Relaxed structures from a DFT study of these cases:
- an O vacancy with added 2 Cl near the interface of SiO2 on Si(001) (model 2)
- an O vacancy near the interface of SiO2 on Si(001) (model 2)

They can include metastable forms and reference structures, such as a clean host or a free molecule. Learned potentials proposed many of the starting structures, and made any amorphous part.

A periodic cell (Cl2H6O83Si167, charge +2), relaxed in r2SCAN:
258
Lattice="12.1738 0 0 0 12.1738 0 0.0833 -0.0539 29.9199" pbc="T T T"
H 12.134 8.198 0.068
Si 9.074 6.942 0.177
Si 7.018 10.75 0.502
Si 4.098 5.236 0.636
O 7.852 7.908 0.665
Si 0.924 0.413 0.804
O 8.626 5.55 0.882
O 3.803 6.776 1.049
H 3.524 1.237 1.074
Si 10.077 3.007 1.118
Si 11.154 7.759 1.074
O 2.021 11.418 1.142
Si 4.91 1.763 1.185
Si 0.034 4.104 1.23
Si 10.894 11.651 1.248
Si 7.294 8.844 1.899
O 2.944 9.088 1.893
Si 6.134 0.047 2.182
Si 8.72 4.598 2.21
Si 1.126 2.33 2.297
Si 4.722 3.753 2.348
Si 3.507 7.637 2.397
Si 10.958 9.651 2.448
Si 2.487 10.56 2.445
Si 9.899 1.136 2.493
Si 12.036 6.076 2.458
Si 6.716 4.278 3.511
Si 5.563 7.994 3.488
Si 7.896 0.664 3.627
Si 8.991 9.196 3.61
Si 4.338 11.498 3.593
Si 2.948 3 3.665
Si 1.76 6.668 3.708
Si 10.247 5.47 3.808
Si 0.593 10.227 3.818
Si 11.629 1.819 3.868
Si 6.097 6.125 4.878
Si 3.659 1.156 4.963
Si 7.276 2.485 4.975
Si 2.367 4.824 5.039
Si 9.599 7.354 5.022
Si 4.902 9.704 4.99
Si 8.45 10.995 5.008
Si 10.945 3.663 5.144
Si 1.185 8.425 5.15
Si 12.185 12.1 5.122
Si 5.454 1.841 6.339
Si 4.249 5.486 6.296
Si 1.864 0.574 6.396
Si 9.074 3.05 6.405
Si 7.81 6.719 6.394
Si 11.448 7.904 6.416
Si 3.054 9.102 6.384
Si 6.657 10.367 6.39
Si 10.293 11.558 6.394
Si 0.581 4.277 6.475
Si 6.052 0.014 7.726
Si 9.704 1.212 7.749
Si 4.833 3.665 7.705
Si 8.466 4.888 7.741
Si 3.626 7.273 7.728
Si 1.214 2.395 7.757
Si 12.109 6.103 7.791
Si 7.23 8.539 7.757
Si 10.887 9.736 7.766
Si 2.43 10.915 7.757
Si 7.883 0.598 9.085
Si 11.545 1.794 9.114
Si 3.006 3.058 9.109
Si 6.634 4.275 9.094
Si 10.272 5.491 9.13
Si 1.768 6.746 9.111
Si 5.395 7.943 9.111
Si 9.056 9.146 9.115
Si 0.564 10.361 9.097
Si 4.234 11.593 9.093
Si 7.242 2.409 10.413
Si 10.932 3.639 10.436
Si 2.37 4.897 10.447
Si 6.04 6.119 10.439
Si 3.598 1.205 10.472
Si 9.686 7.335 10.472
Si 1.148 8.56 10.496
Si 4.806 9.774 10.475
Si 8.498 10.969 10.485
Si 12.135 12.136 10.518
Si 9.078 2.983 11.734
Si 5.426 1.812 11.803
Si 0.53 4.319 11.83
Si 4.197 5.519 11.778
Si 7.841 6.763 11.801
Si 2.953 9.255 11.832
Si 6.647 10.408 11.799
Si 1.786 0.599 11.881
Si 11.477 7.973 11.864
Si 10.323 11.489 11.908
Si 8.454 4.835 12.989
Si 9.7 1.192 13.149
Si 1.211 2.491 13.146
Si 4.838 3.667 13.098
Si 3.571 7.378 13.07
Si 5.99 -0.006 13.208
Si 12.021 6.137 13.202
Si 7.294 8.627 13.169
Si 10.893 9.675 13.411
Si 2.34 10.967 13.362
Si 11.54 1.878 14.446
Si 6.666 4.298 14.398
Si 1.747 6.816 14.411
Si 5.394 8.042 14.369
Si 7.847 0.602 14.497
Si 3.051 3.094 14.499
Si 10.094 5.493 14.479
Si 4.211 11.592 14.695
Si 9.002 9.129 14.799
Si 0.538 10.328 14.848
Si 6.245 6.266 15.587
Si 7.406 2.52 15.749
Si 2.531 5.05 15.678
Si 10.88 3.695 15.779
Si 8.62 6.903 15.76
Si 12.121 0.196 15.978
Si 3.676 1.349 15.968
Si 4.872 9.68 15.99
Si 1.329 8.377 16.132
Si 8.479 11.113 16.054
Si 0.523 4.616 16.895
Si 4.257 6.117 16.99
Si 10.098 0.295 17.221
Si 5.632 2.074 17.167
Si 9.308 2.591 17.182
Si 1.757 0.985 17.29
Si 3.407 8.367 17.348
Si 6.716 10.197 17.354
Cl 8.909 6.024 17.626
Si 0.263 6.842 17.66
O 5.445 3.443 18.019
O 7.292 8.834 18.095
O 6.224 0.981 18.209
H 2.126 12.066 18.224
Si 1.461 3.087 18.414
O 11.205 7.486 18.476
Si 4.325 4.449 18.626
O 9.017 3.209 18.677
O 2.981 3.551 18.787
O 10.397 9.963 18.772
O 3.276 8.746 18.953
Si 6.052 11.735 18.966
Cl 1.633 6.277 19.168
Si 10.625 11.496 19.282
Si 10.503 8.523 19.502
Si 7.456 8.24 19.611
O 4.552 11.695 19.559
O 6.57 6.883 19.683
O 0.599 3.002 19.773
O 12.151 11.746 19.802
O 9.035 7.998 19.917
O 4.793 4.957 20.082
O 7.091 11.591 20.193
Si 8.93 3.062 20.294
Si 3.246 8.503 20.582
H 6.915 9.166 20.608
O 9.68 11.815 20.561
O 8.074 1.754 20.663
Si 5.478 6.275 20.724
O 2.369 0.062 20.795
O 11.449 8.784 20.768
O 10.413 2.863 20.873
Si 8.23 0.194 21.036
O 8.23 4.336 21.009
O 4.322 7.369 21.008
Si 3.789 11.48 20.97
Si 0.799 -0.035 21.158
Si 11.988 2.8 21.165
O 1.805 8.176 21.232
O 3.666 9.903 21.251
O 0.239 1.358 21.749
O 11.944 6.496 21.782
Si 0.292 8.026 21.767
O 6.269 5.79 22.046
O 0.174 3.93 22.237
O 4.638 12.073 22.203
O 0.679 11.017 22.289
Si 7.36 4.632 22.359
H 8.067 -0.042 22.469
O 6.638 3.249 22.804
Si 12.091 5.362 22.918
O 0.123 8.695 23.235
O 8.271 5.132 23.601
Si 0.065 10.279 23.574
Si 4.621 0.096 23.805
O 1.214 5.798 23.755
O 10.727 10.816 23.778
O 10.834 5.358 23.92
O 4.937 1.648 24.058
Si 6.183 2.634 24.23
O 3.163 11.885 24.385
Si 9.502 4.782 24.596
O 5.742 11.402 24.559
O 9.666 3.171 24.738
O 8.245 10.697 24.787
O 7.418 1.835 24.923
O 5.561 6.439 24.937
O 6.375 8.913 24.934
O 0.96 10.565 24.896
O 3.286 5.103 25.035
Si 9.771 11.121 25.045
O 5.683 3.848 25.16
Si 1.71 5.365 25.211
O 9.755 0.551 25.31
Si 6.757 10.429 25.323
Si 8.938 1.935 25.484
Si 4.801 5.138 25.513
Si 2.408 10.991 25.491
O 0.99 3.955 25.609
Si 6.079 7.647 25.87
O 3.309 9.703 25.879
O 9.274 5.457 26.058
O 1.372 6.577 26.24
O 10.356 10.157 26.207
O 2.893 2.421 26.688
O 7.425 7.242 26.669
O 0.445 1.54 26.816
Si 1.356 2.902 26.791
O 2.191 11.771 26.89
O 4.933 7.982 26.962
O 6.672 10.58 26.956
O 8.875 2.297 27.057
O 4.779 5.236 27.133
H 3.616 2.774 27.216
Si 8.329 6.036 27.237
Si 3.756 9.023 27.288
O 12.064 8.487 27.496
Si 1.146 7.424 27.602
Si 11.17 9.857 27.557
Si 0.925 0.225 27.663
O 7.358 4.846 27.779
O 12.043 11.191 27.863
O 2.474 8.294 27.951
O 5.469 2.97 28.076
O 1.047 3.709 28.148
O 5.527 0.34 28.244
Si 5.818 4.56 28.154
O 4.408 10.115 28.312
Si 5.828 10.91 28.319
O 9.289 0.153 28.485
Si 8.914 1.732 28.546
O 9.188 6.622 28.493
O 10.031 9.779 28.745
O 0.948 6.298 28.774
Si 5.894 1.715 29.016
O 1.272 0.752 29.167
O 7.486 1.844 29.295
Si 1.311 4.788 29.293
O 9.925 2.619 29.442
Si 9.4 11.081 29.549
O 5.513 5.152 29.625
O 2.894 4.675 29.708

A periodic cell (Cl2H6O83Si167, charge +1, net moment 1 μB), relaxed in r2SCAN:
258
Lattice="12.1738 0 0 0 12.1738 0 0.0833 -0.0539 29.9199" pbc="T T T"
H 12.118 8.178 0.072
Si 9.075 6.949 0.228
Si 7.013 10.747 0.514
Si 4.085 5.222 0.68
O 7.852 7.934 0.663
Si 0.928 0.392 0.81
O 8.595 5.578 0.947
H 3.52 1.212 1.099
Si 10.062 2.998 1.09
O 3.805 6.768 1.069
Si 11.163 7.746 1.107
Si 4.902 1.746 1.215
Si 0.025 4.087 1.227
O 2.028 11.4 1.151
Si 10.896 11.629 1.242
Si 7.297 8.841 1.923
O 2.96 9.071 1.901
Si 6.133 0.032 2.201
Si 8.723 4.571 2.229
Si 1.123 2.311 2.296
Si 4.717 3.732 2.38
Si 3.514 7.622 2.422
Si 9.905 1.129 2.472
Si 12.043 6.05 2.474
Si 10.972 9.646 2.464
Si 2.494 10.54 2.457
Si 6.726 4.237 3.531
Si 5.578 7.966 3.503
Si 7.916 0.631 3.627
Si 9.011 9.165 3.622
Si 4.346 11.465 3.61
Si 2.943 2.965 3.683
Si 1.776 6.64 3.723
Si 10.261 5.427 3.825
Si 0.615 10.196 3.833
Si 11.633 1.782 3.866
Si 6.115 6.088 4.889
Si 3.662 1.121 4.974
Si 7.29 2.439 4.986
Si 9.618 7.318 5.036
Si 4.92 9.674 5.006
Si 8.469 10.964 5.015
Si 2.379 4.794 5.052
Si 0.028 12.074 5.124
Si 10.959 3.62 5.155
Si 1.204 8.396 5.168
Si 5.472 1.78 6.346
Si 4.275 5.431 6.305
Si 1.879 0.519 6.411
Si 9.095 2.989 6.415
Si 7.838 6.66 6.402
Si 11.479 7.843 6.432
Si 3.089 9.047 6.405
Si 6.688 10.318 6.403
Si 10.323 11.495 6.397
Si 0.602 4.225 6.485
Si 9.727 1.147 7.745
Si 4.862 3.606 7.708
Si 3.664 7.215 7.742
Si 6.066 12.132 7.74
Si 1.238 2.35 7.764
Si 8.487 4.825 7.753
Si 12.13 6.043 7.809
Si 7.26 8.484 7.76
Si 10.919 9.68 7.775
Si 2.454 10.867 7.763
Si 7.917 0.521 9.086
Si 11.573 1.721 9.104
Si 3.051 2.977 9.113
Si 6.664 4.196 9.106
Si 10.303 5.402 9.144
Si 1.815 6.658 9.12
Si 5.449 7.864 9.127
Si 9.095 9.058 9.117
Si 0.608 10.271 9.113
Si 4.259 11.511 9.118
Si 7.281 2.33 10.42
Si 10.941 3.54 10.449
Si 2.427 4.812 10.448
Si 3.635 1.134 10.491
Si 6.096 6.044 10.463
Si 9.719 7.252 10.478
Si 1.204 8.469 10.508
Si 4.818 9.685 10.485
Si 8.505 10.881 10.469
Si 12.177 12.074 10.494
Si 5.492 1.705 11.816
Si 9.095 2.902 11.778
Si 0.593 4.17 11.789
Si 4.259 5.433 11.792
Si 7.907 6.661 11.844
Si 6.657 10.314 11.797
Si 10.352 11.429 11.842
Si 1.83 0.486 11.888
Si 11.531 7.854 11.852
Si 3.011 9.096 11.892
Si 9.67 1.065 13.148
Si 4.955 3.594 13.074
Si 8.539 4.761 13.09
Si 12.118 5.984 13.135
Si 1.236 2.364 13.153
Si 3.64 7.233 13.177
Si 7.285 8.543 13.158
Si 6.008 12.052 13.239
Si 10.955 9.64 13.294
Si 2.393 10.852 13.369
Si 11.52 1.718 14.415
Si 3.179 2.948 14.404
Si 1.773 6.565 14.449
Si 6.74 4.22 14.476
Si 10.301 5.345 14.504
Si 5.48 7.901 14.492
Si 7.851 0.455 14.566
Si 9.053 9.147 14.606
Si 4.255 11.424 14.743
Si 0.564 10.186 14.784
Si 2.61 4.79 15.703
Si 9.305 7.108 15.731
Si 7.42 2.406 15.78
Si 6.315 6.14 15.776
Si 12.084 0.017 15.936
Si 3.725 1.233 15.923
Si 10.976 3.504 15.853
Si 1.128 8.158 16.043
Si 4.834 9.502 16.111
Si 8.449 10.918 16.133
O 7.826 6.617 16.37
Si 0.941 3.515 16.811
Si 1.634 1.231 16.987
Si 4.239 5.946 17.051
Si 11.193 7.451 17.091
Si 10.089 0.16 17.246
Si 5.63 1.974 17.177
Si 9.316 2.492 17.209
Si 3.215 8.153 17.337
Si 6.713 9.928 17.54
O 5.45 3.293 18.114
O 6.207 0.827 18.157
Cl 10.901 5.712 18.241
O 11.106 8.644 18.195
H 1.761 0.891 18.424
O 9.008 3.208 18.669
Si 4.401 4.35 18.749
O 3.068 8.575 18.922
Si 1.503 3.932 18.965
Si 6.067 11.636 19.003
O 3.061 3.466 19.077
Si 7.273 8.394 19.336
Cl 1.634 5.934 19.392
O 8.831 7.867 19.385
O 6.265 7.113 19.463
Si 10.178 8.761 19.519
Si 10.428 11.702 19.475
O 9.668 10.275 19.556
O 4.547 11.568 19.569
O 12.008 11.671 19.874
O 0.584 3.201 20.042
O 4.959 4.944 20.142
O 7.103 11.726 20.25
Si 8.847 3.214 20.291
Si 3.043 8.422 20.548
O 9.652 0.335 20.642
H 7.036 9.203 20.554
O 2.3 0.051 20.737
O 7.798 2.055 20.706
Si 5.426 6.399 20.674
O 11.097 8.537 20.798
O 10.308 2.982 20.939
Si 3.691 11.404 20.931
O 8.223 4.554 20.964
O 4.138 7.319 21.027
Si 8.097 0.514 21.083
O 1.554 8.121 21.097
O 3.444 9.837 21.191
Si 0.737 12.13 21.156
Si 11.859 2.828 21.325
O 0.137 1.337 21.741
Si 0.083 7.928 21.73
O 11.845 6.371 21.84
O 6.365 6.093 21.961
O 4.549 11.933 22.186
Si 7.362 4.856 22.322
O 0.679 11.007 22.293
H 7.939 0.248 22.514
O 12.166 3.823 22.542
O 6.555 3.525 22.797
Si 12.035 5.338 23.056
O 12.18 8.675 23.173
O 8.311 5.266 23.574
Si 12.21 10.251 23.551
Si 4.603 0.091 23.762
O 4.98 1.652 23.849
O 1.222 5.8 23.766
O 10.715 10.838 23.768
Si 6.151 2.709 24.138
O 10.844 5.479 24.124
O 3.151 11.946 24.407
Si 9.462 4.864 24.644
O 5.716 11.412 24.555
O 7.406 1.906 24.791
O 9.626 3.249 24.755
O 8.222 10.723 24.776
O 0.969 10.508 24.856
O 5.661 6.385 24.992
O 6.373 8.91 24.955
Si 9.748 11.159 25.025
O 3.302 5.202 25.052
O 5.582 3.78 25.197
Si 1.719 5.396 25.231
O 9.72 0.598 25.252
Si 6.737 10.44 25.321
Si 8.893 1.98 25.44
Si 2.393 10.997 25.468
O 1.034 3.967 25.62
Si 4.806 5.134 25.555
Si 6.08 7.651 25.906
O 3.317 9.725 25.856
O 9.179 5.498 26.104
O 1.337 6.604 26.243
O 10.339 10.207 26.195
O 2.912 2.412 26.69
O 0.451 1.555 26.825
Si 1.38 2.907 26.802
O 7.388 7.304 26.791
O 4.868 7.959 26.93
O 2.152 11.754 26.874
O 8.778 2.274 27.026
O 6.656 10.595 26.952
H 3.64 2.741 27.227
O 4.758 5.225 27.173
Si 8.283 6.067 27.314
Si 3.729 9.036 27.271
O 12.025 8.5 27.492
Si 1.114 7.445 27.608
Si 11.138 9.876 27.551
Si 0.911 0.227 27.669
O 7.326 4.857 27.828
O 2.433 8.337 27.937
O 12.015 11.206 27.864
O 5.444 2.961 28.107
O 1.071 3.717 28.153
Si 5.791 4.549 28.199
O 5.506 0.334 28.258
O 4.402 10.105 28.301
Si 5.82 10.906 28.329
O 9.273 0.159 28.48
Si 8.88 1.734 28.527
O 9.191 6.61 28.546
O 9.995 9.786 28.728
O 0.949 6.307 28.774
Si 5.873 1.703 29.045
O 1.282 0.734 29.17
O 7.467 1.837 29.304
Si 1.306 4.796 29.306
O 9.896 2.637 29.402
Si 9.385 11.089 29.552
O 2.885 4.678 29.736
O 5.5 5.134 29.67

A periodic cell (Cl2H6O83Si167, charge -1, net moment 1 μB), relaxed in r2SCAN:
258
Lattice="12.1738 0 0 0 12.1738 0 0.0833 -0.0539 29.9199" pbc="T T T"
H 12.101 8.179 0.053
Si 9.075 6.959 0.235
Si 7.029 10.758 0.521
O 7.852 7.951 0.647
Si 4.09 5.231 0.682
Si 0.94 0.406 0.81
O 8.585 5.584 0.934
H 3.531 1.228 1.07
Si 10.071 3.017 1.085
O 3.802 6.777 1.052
Si 11.165 7.755 1.108
O 2.042 11.412 1.13
Si 4.912 1.759 1.213
Si 0.032 4.101 1.233
Si 10.911 11.642 1.235
Si 7.309 8.849 1.931
O 2.974 9.086 1.869
Si 6.143 0.046 2.203
Si 8.731 4.582 2.228
Si 1.137 2.323 2.294
Si 4.726 3.744 2.379
Si 3.524 7.639 2.413
Si 2.509 10.551 2.444
Si 9.919 1.147 2.461
Si 12.053 6.064 2.475
Si 10.986 9.661 2.459
Si 6.738 4.25 3.525
Si 5.585 7.981 3.481
Si 7.932 0.644 3.62
Si 9.023 9.174 3.607
Si 4.351 11.477 3.601
Si 2.955 2.976 3.684
Si 1.795 6.659 3.712
Si 10.265 5.443 3.816
Si 0.636 10.206 3.819
Si 11.644 1.794 3.862
Si 6.12 6.103 4.871
Si 3.676 1.133 4.969
Si 7.303 2.453 4.974
Si 2.387 4.812 5.045
Si 9.638 7.334 5.03
Si 4.934 9.685 4.994
Si 8.488 10.975 5.002
Si 10.965 3.636 5.145
Si 0.048 12.085 5.115
Si 1.213 8.412 5.165
Si 5.486 1.792 6.341
Si 4.289 5.445 6.295
Si 1.891 0.528 6.407
Si 9.109 3 6.409
Si 7.852 6.671 6.379
Si 11.497 7.854 6.428
Si 3.104 9.059 6.39
Si 6.7 10.328 6.384
Si 10.339 11.503 6.386
Si 0.613 4.236 6.476
Si 9.746 1.157 7.735
Si 4.873 3.621 7.702
Si 8.5 4.839 7.743
Si 3.678 7.228 7.733
Si 7.277 8.496 7.744
Si 6.088 12.141 7.731
Si 1.251 2.36 7.756
Si 12.144 6.054 7.805
Si 10.939 9.693 7.768
Si 2.473 10.878 7.756
Si 7.935 0.529 9.076
Si 11.588 1.731 9.098
Si 3.067 2.986 9.106
Si 6.684 4.207 9.097
Si 10.322 5.41 9.134
Si 1.835 6.666 9.111
Si 5.469 7.874 9.11
Si 9.11 9.068 9.101
Si 0.622 10.282 9.103
Si 4.276 11.517 9.106
Si 7.302 2.337 10.41
Si 10.953 3.55 10.445
Si 2.446 4.822 10.443
Si 3.654 1.143 10.483
Si 6.108 6.057 10.452
Si 9.734 7.263 10.467
Si 1.221 8.481 10.5
Si 4.842 9.695 10.471
Si 8.525 10.891 10.458
Si 12.198 12.084 10.491
Si 5.511 1.715 11.804
Si 9.114 2.911 11.772
Si 0.613 4.178 11.782
Si 4.283 5.439 11.786
Si 7.929 6.671 11.832
Si 11.548 7.863 11.844
Si 6.673 10.324 11.787
Si 10.365 11.44 11.833
Si 1.847 0.493 11.881
Si 3.031 9.102 11.879
Si 9.688 1.075 13.145
Si 1.257 2.373 13.148
Si 4.976 3.601 13.072
Si 8.554 4.769 13.083
Si 12.133 5.993 13.129
Si 7.302 8.554 13.148
Si 3.657 7.24 13.168
Si 6.027 12.062 13.234
Si 10.974 9.65 13.284
Si 2.414 10.859 13.357
Si 11.539 1.727 14.406
Si 3.204 2.956 14.396
Si 1.793 6.571 14.441
Si 6.764 4.23 14.472
Si 10.317 5.352 14.497
Si 5.5 7.904 14.483
Si 7.865 0.465 14.56
Si 9.073 9.15 14.594
Si 4.269 11.433 14.735
Si 0.583 10.194 14.769
Si 2.624 4.791 15.698
Si 9.32 7.111 15.72
Si 7.435 2.414 15.78
Si 6.332 6.148 15.769
Si 12.108 0.025 15.925
Si 3.742 1.243 15.922
Si 10.987 3.508 15.851
Si 1.149 8.169 16.033
Si 4.85 9.508 16.098
Si 8.47 10.925 16.119
O 7.842 6.631 16.375
Si 0.952 3.523 16.803
Si 1.649 1.242 16.981
Si 4.259 5.953 17.039
Si 11.207 7.47 17.072
Si 10.107 0.164 17.227
Si 5.645 1.983 17.168
Si 9.334 2.493 17.2
Si 3.236 8.157 17.324
Si 6.729 9.94 17.524
O 5.463 3.296 18.121
O 6.223 0.844 18.166
O 11.103 8.673 18.172
Cl 10.918 5.744 18.256
H 1.771 0.907 18.422
O 9.031 3.201 18.677
Si 4.415 4.362 18.737
O 3.082 8.583 18.917
Si 1.516 3.94 18.95
Si 6.091 11.644 18.99
O 3.075 3.482 19.085
Si 7.281 8.415 19.32
Cl 1.651 5.944 19.394
O 8.84 7.888 19.391
Si 10.453 11.716 19.448
O 6.284 7.124 19.458
Si 10.192 8.775 19.505
O 9.693 10.291 19.581
O 4.573 11.57 19.571
O 12.033 11.685 19.867
O 0.602 3.22 20.046
O 4.976 4.953 20.137
O 7.125 11.739 20.244
Si 8.867 3.22 20.291
Si 3.061 8.428 20.537
H 7.035 9.213 20.545
O 9.68 0.368 20.609
O 2.324 0.061 20.743
O 7.819 2.068 20.731
Si 5.443 6.408 20.661
O 11.122 8.533 20.776
Si 3.713 11.408 20.925
O 10.325 3.006 20.959
O 8.238 4.564 20.96
O 4.158 7.33 21.026
Si 0.757 -0.03 21.146
Si 8.128 0.52 21.069
O 1.577 8.125 21.104
O 3.456 9.843 21.189
Si 11.88 2.844 21.324
O 0.159 1.351 21.738
Si 0.1 7.933 21.718
O 11.858 6.377 21.84
O 6.38 6.105 21.955
O 4.57 11.932 22.185
Si 7.373 4.866 22.313
O 0.692 11.02 22.285
H 7.991 0.233 22.498
O 12.192 3.83 22.55
O 6.562 3.538 22.791
Si 12.048 5.347 23.056
O 12.186 8.686 23.16
Si 12.221 10.262 23.54
O 8.319 5.274 23.57
Si 4.619 0.097 23.758
O 4.994 1.659 23.84
O 1.228 5.822 23.77
O 10.727 10.85 23.759
Si 6.161 2.72 24.13
O 10.852 5.487 24.119
O 3.165 11.955 24.4
Si 9.47 4.873 24.642
O 5.731 11.423 24.557
O 9.636 3.258 24.746
O 7.417 1.919 24.783
O 0.983 10.518 24.844
O 8.234 10.727 24.768
O 6.383 8.919 24.949
O 3.313 5.221 25.04
O 5.671 6.395 24.988
Si 9.76 11.166 25.018
O 9.728 0.606 25.239
O 5.587 3.79 25.187
Si 1.732 5.415 25.232
Si 6.751 10.448 25.323
Si 8.903 1.989 25.436
Si 2.404 11.01 25.463
O 1.045 3.987 25.616
Si 4.814 5.144 25.552
Si 6.09 7.661 25.903
O 3.326 9.738 25.852
O 9.185 5.507 26.1
O 1.356 6.626 26.241
O 10.353 10.211 26.181
O 2.931 2.458 26.675
O 0.469 1.572 26.813
Si 1.392 2.929 26.803
O 7.399 7.313 26.783
O 4.875 7.971 26.922
O 6.674 10.6 26.949
O 2.164 11.775 26.862
O 8.794 2.284 27.017
O 4.764 5.236 27.166
H 3.646 2.73 27.261
Si 8.291 6.075 27.317
Si 3.742 9.055 27.272
O 12.04 8.517 27.482
Si 11.146 9.891 27.547
Si 1.127 7.46 27.614
Si 0.922 0.245 27.665
O 7.325 4.864 27.811
O 12.025 11.223 27.838
O 2.445 8.357 27.935
O 5.445 2.969 28.099
O 1.072 3.735 28.149
O 5.532 0.349 28.24
Si 5.793 4.556 28.2
O 4.421 10.126 28.289
Si 5.848 10.921 28.339
O 9.276 0.171 28.468
Si 8.895 1.747 28.525
O 9.196 6.617 28.543
O 10.002 9.806 28.714
O 0.964 6.317 28.767
Si 5.883 1.714 29.047
O 1.291 0.75 29.16
O 7.479 1.868 29.289
Si 1.314 4.805 29.316
O 9.917 2.651 29.387
Si 9.393 11.106 29.556
O 2.9 4.685 29.715
O 5.506 5.148 29.663
